Simulation summary

Q: What does rVV10 give for orthorhombic InSbS3 [Cmc21, No. 36] (remark: without LO-TO splitting)?
A: The highest optical phonon frequency at Γ is 294 cm-1.

Q: What does rVV10 give for rhombohedral Na2PtI6 [R-3, No. 148] (remark: without LO-TO splitting)?
A: The highest optical phonon frequency at Γ is 164 cm-1.

Q: What does PET-OMAD-S (machine-learned potential) give for tetragonal Cu2PdZn4 [I4/mmm, No. 139] (remark: without LO-TO splitting)?
A: The highest optical phonon frequency at Γ is 263 cm-1.

Q: What does GGA-PBEsol give for Ni5AuSn6 [R-3] (-2.25% biaxial strain in the (0001) plane) (remark: without LO-TO splitting)?
A: The highest optical phonon frequency at Γ is 246 cm-1.

Q: What does MACE-MPA-0 (machine-learned potential) give for Sc3Te2Se [P-3m1] (remark: without LO-TO splitting)?
A: The highest optical phonon frequency at Γ is 201 cm-1.

Q: What does r²SCAN give for WMo2Cr [F-43m] (remark: without LO-TO splitting)?
A: The highest optical phonon frequency at Γ is 264 cm-1.

Q: What does GGA-PBEsol give for tetragonal ordered InP0.25As0.5Sb0.25 [I-42m, No. 121] (remark: without LO-TO splitting)?
A: The highest optical phonon frequency at Γ is 305 cm-1.

Task: estimate the GGA-PBEsol result for rhombohedral ordered InAs0.25Sb0.75 [R3m, No. 160] (remark: without LO-TO splitting).
Answer: highest optical phonon frequency at Γ 203 cm-1

Q: What does GGA-PBEsol give for BaSrPt2As2 [P-3m1] (remark: without LO-TO splitting)?
A: The highest optical phonon frequency at Γ is 211 cm-1.

Task: estimate the HSE12s result for trigonal Si3C [P-3m1, No. 164] (+3% uniaxial strain along [11-20]) (remark: without LO-TO splitting).
Answer: highest optical phonon frequency at Γ 783 cm-1

Q: What does GGA-PBEsol give for hexagonal AgScGa [P63/mmc, No. 194] (remark: without LO-TO splitting)?
A: The highest optical phonon frequency at Γ is 250 cm-1.

Task: estimate the GGA-PBEsol result for rhombohedral ordered MgSe0.25Te0.75 [R3m, No. 160] (-2.4% biaxial strain in the (0001) plane) (remark: without LO-TO splitting).
Answer: highest optical phonon frequency at Γ 313 cm-1